| Crystal | Case | Method | Remark | Result |
|---|---|---|---|---|
| OH-terminated amorphous Ta2O5 (4.7 OH/nm²) | reaction O-H* + O-TaCl4* → (O)2TaCl3* + HCl (later ligand exchange; following O-H* + TaCl5 → O-TaCl4* + HCl; the grafted Ta is bonded to one O of the surface; one surface proton has also moved), 1.27 nm² cell | r2SCAN+rVV10 | one patch of a glass that a learned potential made | d(H–Cl) at the TS (bond formed) 1.47 Å; d(Ta–O) at the TS (bond formed) 2.03 Å; TS bond length of the O–H bond that is cleaved 1.31 Å; TS bond length of the Ta–Cl bond that is cleaved 2.74 Å; lower bound on the TS imaginary frequency 565 cm-1 |
| hydroxylated monoclinic HfO2(-111), with 2.3 terminal OH and 2.3 bridging OH per nm² | reaction O-H* + MoCl5 → O-MoCl4* + HCl (first ligand exchange), 1.31 nm² cell | r2SCAN+rVV10 | - | d(H–Cl) at the TS (bond formed) 1.48 Å; d(Mo–O) at the TS (bond formed) 2.19 Å; TS bond length of the O–H bond that is cleaved 1.25 Å; TS bond length of the Mo–Cl bond that is cleaved 2.92 Å; lower bound on the TS imaginary frequency 686 cm-1 |